First-principles data

r2SCAN+rVV10 predicts that the reaction O-H* + HfCp2Me2 → O-Hf(C5H5)2Me* + CH4 (HfCp2Me2 = bis(cyclopentadienyl)dimethylhafnium) at a full inhibitor layer of butanethiol (bound by BuSH + OH* → C4H9S* + H2O; 3.3 per nm²) on amorphous HfO2 with 6.7 OH per nm² (1.19 nm² cell) (remark: not checked against measurements; a spectator ligand has slipped on or left its metal; a surface atom is drawn up, over an unknown barrier; an unconfirmed saddle; one patch of a glass that a learned potential made) has a transition-state energy (relative to the separated reactants) of 1.69 eV, an activation barrier (from the adsorbed state) of 2.40 eV and a shift of the transition-state energy by the inhibitor (inhibited less uninhibited surface, each at its best site) of 2.12 eV.

rev-vdW-DF2//r2SCAN+rVV10 gives the reaction Mo(C6H6)* + H2 → MoH(C6H6·H)* on amorphous Si3N4 with 4.3 NH2 and 4.3 NH per nm², carrying the product of Mo(C6H6)2 → Mo(C6H6)* + C6H6 (surface cell area 1.16 nm²) (remark: not checked against measurements; a lower path may exist; its edge-sharing tetrahedra may be unusually reactive; one patch of a glass that a learned potential made; the precursor's own reaction is doubtful; the slab has a lower form) a transition-state energy (relative to the separated reactants) of 0.79 eV.